r2SCAN predicts that BaSrFeTaO6 (F-43m) (remark: not the ground state) has a cell volume per atom of 13.0 Å3/atom.